DFT results

Formula	Symmetry	Theory	Result
C10H12Cl4MnN2	No. 2	r2SCAN+rVV10	m(Mn) 4.23 μ_B
SrMoF7	No. 4	r2SCAN+U	m(Mo) 0.55 μ_B
FeCo3	No. 139	r²SCAN	m(Fe) 2.90 μ_B
Na2CrSb2S6	No. 12	r²SCAN	m(Cr) 2.65 μ_B; m(Sb) -0.03 μ_B